SiBrCl3* → SiBrCl2* + Cl* on the Si-terminated NbSi2(10-12) surface by harmonic transition-state theory on r2SCAN+rVV10//rev-vdW-DF2 (remark: the same calculation in rev-vdW-DF2 missed its lab check on barriers) -> log₁₀ of the forward rate constant kf (s⁻¹) at 200 °C 7.2, log₁₀ of the forward rate constant kf (s⁻¹) at 300 °C 8.1, log₁₀ of the forward rate constant kf (s⁻¹) at 400 °C 8.7, log10 of the reverse rate constant in s⁻¹ at 300 °C, per site at unit coverages -2.8, reactive sticking coefficient at 300 °C (log10) -5.0
alpha-Al2O3 (R-3c), C on O's site, in its lowest form at each charge by hybrid DFT (HSE06) (remark: not checked against measurements) -> V_rel (q = -2, EF = VBM) 12.3 Å³, relaxation volume in charge state -2 with the Fermi level at the conduction band minimum -4.2 Å³, rate of change of the formation energy with equibiaxial tensile strain in (001), charge -2, Fermi level at the top of the valence band -452 meV/%, strain sensitivity of the defect formation energy under [100] uniaxial tensile stress, signed minimum over orientations (q = -2, Fermi level at VBM) -192 meV/%, strain coefficient of the formation energy (tension positive) for uniaxial loading along [100] with free lateral relaxation, most positive over orientations, charge -2, Fermi level at EV -126 meV/%
non-crystalline Ga-Zn oxide of metal composition Ga:Zn = 2:1, O atom (bonded to 2 Ga at 1.76 to 1.80 Å), defect-free, melt-quenched sample 1 by r2SCAN with semicore states (remark: such values missed their lab check; a learned potential made the glass) -> nuclear quadrupole coupling constant C_Q of ¹⁷O 4.92 MHz
gas-phase dissociative ionization e⁻ + GeH2Me2 → GeH2Me + CH3⁺ + 2 e⁻ by CCSD(T)//ωB97X-D3(BJ) (remark: not checked against measurements) -> thermochemical threshold at 0 K 13.19 eV
the gas-phase reaction MoH2Cp2 + Si(OH)(OSiH3)3 → MoHCp2(OH) + SiH(OSiH3)3, second reactant: a molecular model of a lone silanol; surface modeled: silica by ωB97X-D3(BJ) -> S(products) − S(reactants) at 298 K and 1 bar -17.3 J/(mol K), zero-point energy correction to the reaction enthalpy 3.3 kJ/mol
zinc-blende AlAs (#216), Ni in an interstitial position (Ni_i) by DD-RSH-CAM -> nearest-neighbor Ni-Al distance (charge state +2) 2.62 Å, nearest-neighbor Ni-As distance (charge state +1) 2.48 Å
Si2N2O (#36), Sb dopant on a Si site (SbSi), charge +1, atom: N with 2 Si at 1.73 to 1.74 Å and 1 Sb at 1.92 Å, 1.9 Å from the defect by HSE06 ΔSCF on r2SCAN geometries (remark: such values missed their lab check) -> N 1s BE shift vs. pristine crystal 1.30 eV
gas-phase dissociation GeH3(NEt2) → GeH3 + NEt2 by ωB97M-V//ωB97X-D3(BJ) (remark: not checked against measurements) -> BDE(0 K) 2.92 eV
amorphous oxide with a metal composition of In:Ga:Zn = 2:1:2, O atom (bonded to 2 In and 1 Ga; to 3 In and 1 Ga without the defect; 2.84 Å from the defect) at an O vacancy holding one H (charge +1; as H on metal; the missing O was bonded to 1 In, 1 Ga and 1 Zn; nearest metals Ga at 1.8 Å, Zn at 1.9 Å, In at 2.2 Å, In at 3.5 Å and Ga at 3.5 Å) by DFT (r2SCAN) (remark: such values missed their lab check; a learned potential made the glass) -> nuclear quadrupole coupling constant C_Q of ¹⁷O 3.22 MHz, quadrupolar asymmetry parameter ηQ 0.37
amorphous oxide with a metal composition of In:Ga:Zn = 3:1:2, In atom (bonded to 6 O; 2.65 Å from the defect) at interstitial H (charge +1; as a hydroxyl; nearest metals In at 2.6 Å, In at 2.7 Å, Ga at 2.9 Å, In at 3.0 Å and Ga at 3.1 Å) by HSE06 on r2SCAN geometries (remark: such values missed their lab check, which had only other elements; a learned potential made the glass) -> ¹¹⁵In nuclear quadrupole coupling constant (C_Q) -100 MHz
gas-phase oxygen transfer Pt(CH3)2(cod) + N2O → PtO(CH3)2(cod) + N2, cod: 1,5-cyclooctadiene by transition-state theory with Eckart tunneling on r2SCAN-D4//ωB97X-D3(BJ) (remark: the same calculation in ωB97M-V missed its lab check on rates) -> base-10 logarithm of the limiting high-pressure rate constant k∞ in cm³ molecule⁻¹ s⁻¹ at 100 °C -38.6, base-10 logarithm of the limiting high-pressure rate constant k∞ in cm³ molecule⁻¹ s⁻¹ at 200 °C -33.1, base-10 logarithm of the limiting high-pressure rate constant k∞ in cm³ molecule⁻¹ s⁻¹ at 300 °C -29.5, base-10 logarithm of the limiting high-pressure rate constant k∞ in cm³ molecule⁻¹ s⁻¹ at 400 °C -27.0
otherwise H-saturated Si(111), reaction Si2H6(g) → Si2H5* + H* (dissociative adsorption) at two neighbouring top atoms (bare Si and bare Si), surface cell area 1.15 nm² by r2SCAN+rVV10 -> r(Si-Si), bond formed, in the product geometry 2.35 Å, product-state bond length of the newly formed H–Si bond 1.50 Å
non-crystalline In-Zn oxide of metal composition In:Zn = 1:1, O atom (bonded to 1 In and 3 Zn; 2.73 Å from the defect) at an O vacancy (charge +2; the missing O was bonded to 1 In and 3 Zn; nearest metals Zn at 1.9 Å, In at 2.1 Å, Zn at 2.2 Å, Zn at 3.1 Å and Zn at 3.2 Å) by DFT (r2SCAN) (remark: not checked against measurements; a learned potential made the glass; without the cell's charged background, about 0.2 eV higher per unit of positive charge; with the core hole its sign may differ) -> O 1s binding energy shift in the initial-state approximation, relative to the O mean in the pristine film 0.10 eV, O 1s binding energy shift without final-state effects, relative to the same atom in the absence of the defect 0.25 eV
the reaction Mo(OH)* → Mo* + OH* on Mo(111) by r2SCAN+rVV10//rev-vdW-DF2 (remark: the same calculation in rev-vdW-DF2 missed its lab check) -> Ea from the adsorbed reactant 0.79 eV
the gas-phase ion-pair formation e⁻ + Rh(allyl)(CO) → Rh(allyl)⁻ + CO⁺ + e⁻ by PBE0-D3(BJ)//ωB97X-D3(BJ) (remark: not checked against measurements) -> thermochemical threshold at 0 K 15.82 eV
CF3/C54-TiSi2(001), clean surface, intact molecule, surface coverage 0.64 nm^-2 by r2SCAN+rVV10 (remark: not checked against measurements; the thin slab distorts; the surface is metastable, as it has a lower form) -> adsorption energy, negative when adsorption is favourable -2.72 eV
clean RuAl(110), C atom (bonded to 3 H and N; one of 6 alike) of intact adsorbed Al(NMe2)3, coverage 1.00 × 10¹⁴ cm⁻² by r2SCAN on r2SCAN+rVV10 geometries -> C Bader charge (ground state) 0.31 e, Bader charge of C with the core hole (hole charge included) -0.79 e, ΔN_Bader of the adsorbate (core-hole state minus ground state, overestimates charge transfer) 0.54, spread of initial-state C 1s binding-energy shifts over like sites (maximum minus minimum) 0.20 eV
amorphous HfO2 surface with an OH density of 6.7 nm⁻², tetrakis(dimethylamido)hafnium adsorbed on a full inhibitor layer of aniline (bound by aniline + OH* → C6H6N* + H2O; 4.2 per nm²), 1.19 nm² surface unit cell, gas-phase pressure of 10 Pa by transition-state theory on ωB97M-V//r2SCAN+rVV10 (remark: not checked against measurements; one patch of a glass that a learned potential made; with estimated vibrations) -> log₁₀ of the equilibrium fractional surface coverage of the undissociated molecule at 250 °C, reactions excluded -8.2
single W adatom on one pseudomorphic layer of Ag grown on Ru(0001) by r2SCAN+rVV10 (remark: not checked against measurements; the adatom is metastable, as it's lower once it enters or rearranges the surface; the added element's arrangement is assumed) -> minimum activation energy for surface diffusion by hopping 0.025 eV
α-quartz SiO2, F dopant on an O site adjacent to H in an interstitial position (F_O–H_i), charge +1, spin 1/2, about C1 symmetry, nucleus: Si with 3 O at 1.57 to 1.59 Å and 1 F at 1.79 Å, 1.98 Å from the atom with the most spin by PBEsol on HSE06 geometries (remark: this charge is never the stable one) -> site spin magnetisation (Voronoi-cell integration) 0.019 electrons
aqueous reaction of water with the SiCN model cluster Si(NH2)3-N(CH3)SiH3 that breaks the Si–N bond, associative route in pure H₂O, 3 explicit waters in addition to the reactants by ωB97M-V/SMD//B3LYP-D4 (remark: this method missed its lab check) -> ΔGRC relative to isolated reactants (T = 25 °C) 10.0 kJ/mol, Gibbs free energy of the first transition state (Si-O bond formation) relative to the separated reactants at 25 °C 83.4 kJ/mol, free-energy difference at 25 °C (first intermediate, an adduct, minus separated reactants) 1.8 kJ/mol, Gibbs free energy of the second transition state (H transfer) relative to the separated reactants at 25 °C 26.3 kJ/mol, Gibbs free energy of the second intermediate (adduct) relative to the separated reactants at 25 °C 18.4 kJ/mol, Gibbs energy ΔG of transition state 3 (hydrogen transfer step) with respect to infinitely separated reactants at 25 °C 58.0 kJ/mol
a-InGaZnO4, In atom (bonded to 6 O; 3.82 Å from the defect) at an O vacancy holding two H (charge 0; as two H on metals; the missing O was bonded to 1 In, 1 Ga and 1 Zn; nearest metals Ga at 1.9 Å, Zn at 2.3 Å, In at 2.5 Å, Ga at 2.8 Å and Ga at 3.1 Å) by DFT (r2SCAN) (remark: not checked against measurements; a learned potential made the glass; includes a lasting rearrangement of the glass; with the core hole its sign may differ) -> In 1s binding energy shift in the initial-state approximation, relative to the In mean in the pristine film -0.11 eV, In 1s binding energy shift without final-state effects, relative to the same atom in the absence of the defect -0.02 eV
MgCl2(10-14) facet, reaction Mg* + 2 Cl* + CH3CN(g) → Mg vacancy + MgCl2(CH3CN)(g) at a top Mg atom (originally bonded to 5 Cl), surface unit cell of 1.56 nm² by rev-vdW-DF2//r2SCAN+rVV10 (remark: not checked against measurements) -> overall reaction energy per removed atom 2.04 eV
gas-phase ion-pair formation e⁻ + PH2(SMe) → PH2⁺ + SMe⁻ + e⁻ by PBE0-D3(BJ)//ωB97X-D3(BJ) (remark: not checked against measurements) -> thermochemical threshold at 0 K 10.99 eV
adatom of F on free-standing puckered monolayer GeS by hybrid DFT (HSE06) (remark: not checked against measurements) -> neutral-state formation energy with gaseous F2 as the reference phase -2.16 eV
gas-phase reaction Ti(tBu)(OMe)3 → TiH(OMe)3 + Me2C=CH2 by ωB97M(2)//PBE0-D3(BJ) (remark: not checked against measurements) -> ΔH_rxn at 298 K 107.4 kJ/mol
CoSi2 (Fm-3m), free-standing 3.07 nm thick (111) film, 30 atomic layers, both faces Si-terminated and cut 0.77 Å above the next Co layer, with 8.2 H atoms/nm² adsorbed in an ordered layer on the top face, 300 K, current along [10-1], by projection on atomic spheres by DFT (r2SCAN) -> proportion of the total ballistic conductance G_bal in atomic plane 6 from the top (a plane of silicon) 1.0 %, proportion of the total ballistic conductance G_bal in atomic plane 7 from the top (a plane of silicon) 0.9 %, proportion of the total ballistic conductance G_bal in atomic plane 8 from the top (a plane of cobalt) 7.5 %, proportion of the total ballistic conductance G_bal in atomic plane 9 from the top (a plane of silicon) 1.1 %, proportion of the total ballistic conductance G_bal in atomic plane 10 from the top (a plane of silicon) 1.1 %, proportion of the total ballistic conductance G_bal in atomic plane 11 from the top (a plane of cobalt) 8.2 %
SiCl(CH3)3 adsorbate on Cu(111) by rev-vdW-DF2 -> change in zero-point energy upon adsorption 0 eV, q_Bader(ads) -0.02 e, adsorption-induced work function change at a coverage of one adsorbate per 0.9 nm² -1.00 eV, highest harmonic vibrational frequency of the adsorbate 3030 cm⁻¹
elementary step RhCl(PF3)2* + * → Rh(PF3)2* + Cl* on Rh(211) by r2SCAN+rVV10//rev-vdW-DF2 (remark: the same calculation in rev-vdW-DF2 missed its lab check; it probably has a faster way to split; the slab's lower magnetic state isn't used) -> TS energy vs. gas-phase reactant -4.73 eV
non-crystalline In-Zn oxide of metal composition In:Zn = 1:3, O atom (bonded to 1 In and 3 Zn at 1.98 to 2.12 Å), defect-free, melt-quenched sample 4 by r2SCAN with semicore states (remark: such values missed their lab check; a learned potential made the glass; the sign means little, as η is near 1) -> nuclear quadrupole coupling constant C_Q of ¹⁷O 1.27 MHz
BHF2 adsorbate on Ir(211) by rev-vdW-DF2 (remark: some starts fell apart, so it may be short-lived) -> change in zero-point energy upon adsorption 0.02 eV, q_Bader(ads) -0.04 e, adsorption-induced work function change at a coverage of one adsorbate per 1.09 nm² -0.06 eV, highest harmonic vibrational frequency of the adsorbate 2614 cm⁻¹
gaseous AlMe2(iBu), name: isobutyldimethylaluminium by CCSD(T)//ωB97X-D3(BJ) -> vertical ionisation energy (VIE) 9.23 eV, AIE 8.31 eV